Computed values

Task: estimate the PBE0-D3(BJ)//ωB97X-D3(BJ) result for the gas-phase dissociation FeCp(CO)2 → Fe(CO)2 + Cp (remark: not checked against measurements).
Answer: ΔE_diss(0 K) 3.83 eV

Q: What does r2SCAN-D4//ωB97X-D3(BJ) give for the vapor-phase elimination of atomic I from HfOI2 to give HfOI (remark: not checked against measurements)?
A: The ΔE_diss(0 K) is 3.59 eV.